First-principles data

Task: estimate the HSE06 result for a La-on-Zr substitution (LaZr) in HfZrO4 [P-1] (an ordered alloy) (remark: less sure for a partly filled d or f shell; the host's gap may be too narrow; not checked against measurements).
Answer: transition level above valence band (+1/-1) 0.90 eV and transition level below conduction band (+1/-1) 4.55 eV

Q: What does HSE06 give for mixed Mo/Se divacancy in a suspended 2H-MoSe2 monolayer (remark: such values missed their lab check)?
A: The transition level above valence band (+1/0) is 0.19 eV, the transition level below conduction band (+1/0) is 1.79 eV, the transition level relative to the vacuum level (+1/0) is -5.54 eV, the transition level above valence band (0/-1) is 1.00 eV, the transition level below conduction band (0/-1) is 0.97 eV and the transition level relative to the vacuum level (0/-1) is -4.72 eV.

Q: What does r2SCAN+rVV10 with spin–orbit coupling give for Cu on In's site in free-standing monolayer InSe (remark: such values missed their lab check)?
A: The transition level above valence band (+2/+1) is -0.71 eV, the transition level below conduction band (+2/+1) is 2.76 eV, the transition level relative to the vacuum level (+2/+1) is -6.95 eV, the transition level above valence band (+1/0) is 0.00 eV, the transition level below conduction band (+1/0) is 2.05 eV and the transition level relative to the vacuum level (+1/0) is -6.24 eV.

Q: What does r2SCAN with HSE06 band edges give for interstitial As (As_i) in beta-Si3N4 (remark: a lower state may be missing; the host's gap may be too narrow)?
A: The transition level above valence band (+2/+1) is 1.80 eV, the transition level below conduction band (+2/+1) is 3.97 eV, the transition level above valence band (+1/0) is 2.87 eV, the transition level below conduction band (+1/0) is 2.90 eV, the transition level above valence band (0/-1) is 3.35 eV and the transition level below conduction band (0/-1) is 2.42 eV.

Q: What does HSE06 give for a Ni-on-Hf substitution (NiHf) in m-HfO2 (net spin 2 μB at charge +2 and 1 μB at charge +1) (remark: the same atoms are lower as another defect; the host itself traps this carrier about as well)?
A: The transition level above valence band (+2/+1) is 0.33 eV and the transition level below conduction band (+2/+1) is 5.39 eV.

Task: estimate the G0W0@r2SCAN + r2SCAN relaxation energies result for interstitial As (As_i) in GeSi3 [P-4m2] (an ordered alloy) (remark: a lower state may be missing; a charge may not be stable; not converged with the cell's size; not checked against measurements).
Answer: transition level above valence band (+1/0) 0.50 eV and transition level above valence band (0/-1) 0.67 eV

Task: estimate the G0W0@r2SCAN + r2SCAN relaxation energies result for Ni on Si's site in 4H-SiC [P63mc] (on the 2b site with 4 C neighbours at a mean 1.89 Å) (remark: less sure for a partly filled d or f shell; the host's gap may be too narrow; not converged with the cell's size; not checked against measurements).
Answer: transition level above valence band (+2/+1) 0.32 eV

Task: estimate the HSE06 result for nitrogen incorporated in place of oxygen in an amorphous oxide of In, Ga and Zn in the atomic ratio 1:2:1 (at an O site originally bonded to Zn at 1.99 Å, In at 2.16 Å, Ga at 2.18 Å, In at 2.23 Å) (remark: a learned potential made the glass; not checked against measurements, and a related check on crystals missed; one site in one model).
Answer: transition level above valence band (+1/-1) 1.42 eV

Q: What does rev-vdW-DF2 give for one Cl adatom on unsupported puckered single-layer GeS (remark: one charge is never the lowest in HSE06 (negative U); its spin or shape changed in this method; such values missed their lab check)?
A: The transition level above valence band (0/-1) is 0.59 eV, the transition level below conduction band (0/-1) is 1.06 eV and the transition level relative to the vacuum level (0/-1) is -4.56 eV.

Q: What does HSE06 give for interstitial F (F_i) in hexagonal BN (remark: a lower state may be missing; the host's gap may be too narrow; this method missed its lab check)?
A: The transition level above valence band (0/-1) is 0.86 eV and the transition level below conduction band (0/-1) is 4.65 eV.

Task: estimate the r2SCAN with HSE06 band edges result for interstitial N in beta-Ga2O3 [C2/m] (remark: a lower state may be missing; an unsure finite-size correction; a charge may not be stable; the host's gap may be too narrow).
Answer: transition level above valence band (+3/+2) 1.50 eV and transition level below conduction band (+3/+2) 2.70 eV

In experiments on Ge (Fd-3m), the defect level above the valence band is 0.09 eV (for Hg, acceptor, Sb-compensated) and the defect level above the valence band is 0.09 eV (for Hg, acceptor, lower level).
Q: What does DD-r2SCAN give for Hg on Ge's site in diamond-cubic Ge [Fd-3m] (net spin 2 μB at charge 0 and 1 μB at charge -1) (remark: the spin is unsure; depends on the cell's size)?
A: The transition level above valence band (0/-1) is 0.17 eV and the transition level below conduction band (0/-1) is 0.53 eV.

Q: What does HSE06 give for amorphous indium zinc oxide (5:1 In:Zn) with one O replaced by N (at an O site originally bonded to In at 2.09 Å, In at 2.14 Å, In at 2.19 Å) (remark: a learned potential made the glass; not checked against measurements, and a related check on crystals missed; one site in one model)?
A: The transition level above valence band (+1/-1) is 2.02 eV.

Task: estimate the r2SCAN with HSE06 band edges result for interstitial Mg (Mg_i) in diamond (C) (remark: the carriers may be the host's own; a lower state may be missing; the host's gap may be too narrow).
Answer: transition level above valence band (+1/0) 3.10 eV and transition level below conduction band (+1/0) 2.20 eV

Q: What does HSE06 give for interstitial H (H_i) in B20 RuSi (remark: an unsure finite-size correction; spin-orbit coupling matters here, and is left out; a less sure level; this method missed its lab check)?
A: The transition level above valence band (+1/0) is 0.53 eV and the transition level below conduction band (+1/0) is 0.22 eV.

Task: estimate the DD-RSH-CAM + a hydrogenic model with r2SCAN's band mass result for interstitial H in β-MoSi2 [P6222] (remark: an unsure finite-size correction; this method missed its lab check).
Answer: transition level above valence band (+1/0) 0.36 eV and transition level below conduction band (+1/0) 0.00 eV